{"formula": "monoclinic C4H16Ga2MnN4S4", "sg": "C2/c, monoclinic", "xc": "r²SCAN+rVV10", "formation energy from the elements [eV/atom]": -0.39}
{"formula": "hexagonal HoCo3Cu2", "sg": "P6/mmm, hexagonal", "xc": "r2SCAN meta-GGA", "R(450 nm) [%]": 55, "R(550 nm) [%]": 57, "R(633 nm) [%]": 58, "R(650 nm) [%]": 57}